{"formula": "PdLi3H4", "sg": "P-6m2", "xc": "r2SCAN", "magnetic moment [μB per atom]": 0.0}
{"formula": "Na4Ti11O24", "sg": "C2/m", "xc": "r2SCAN", "magnetic moment [μB per atom]": 0.0}
{"formula": "PdCl2", "sg": "C2/c", "xc": "r²SCAN+rVV10", "magnetic moment [μB per atom]": 0.0}
{"formula": "K2TaNbO6", "sg": "Cm", "xc": "r2SCAN", "magnetic moment [μB per atom]": 0.0}
{"formula": "NaLi2Cu3N2", "sg": "C2", "xc": "r2SCAN", "magnetic moment [μB per atom]": 0.0}
{"formula": "VLiRb2O4", "sg": "Cmc2_1", "xc": "r²SCAN+rVV10", "magnetic moment [μB per atom]": 0.0}
{"formula": "C15 LaNi2", "sg": "Fd-3m", "xc": "r²SCAN+rVV10", "magnetic moment [μB per atom]": 0.0}
{"formula": "NaYTe2O6", "sg": "P2_1/c", "xc": "r2SCAN", "magnetic moment [μB per atom]": 0.0}
{"formula": "TcLuSrH6", "sg": "R3m", "xc": "r2SCAN", "magnetic moment [μB per atom]": 0.0}
{"formula": "Nb2Ca2O7", "sg": "P2_1", "xc": "r²SCAN+rVV10", "magnetic moment [μB per atom]": 0.0}
{"formula": "CuMgCa2Sb4", "sg": "P-4m2", "xc": "PBEsol", "magnetic moment [μB per atom]": 0.0}
{"formula": "GaCsCl4", "sg": "Pnma", "xc": "r²SCAN+rVV10", "magnetic moment [μB per atom]": 0.0}
{"formula": "Sc2SrSe4", "sg": "P2/m", "xc": "r²SCAN+rVV10", "magnetic moment [μB per atom]": 0.0}
{"formula": "HoRu2Si2", "sg": "I4/mmm", "xc": "r2SCAN", "remark": "4f moments left out", "magnetic moment [μB per atom]": 0.0}
{"formula": "Mo6ScS8", "sg": "R-3", "xc": "r²SCAN+rVV10", "magnetic moment [μB per atom]": 0.0}
{"formula": "CuHgSI", "sg": "Pna21", "xc": "r²SCAN+rVV10", "magnetic moment [μB per atom]": 0.0}